With r2SCAN+rVV10, we obtain for a surface F atom (bonded to 2 Ti; 1.1 Å below the surface's top heavy atom; one of 6 alike) of fluorinated anatase TiO2(101), with 5.2 terminal F and 5.2 bridging F per nm² a F-Ti bond length (min) of 1.98 Å and a longest F–Ti bond length of 1.99 Å.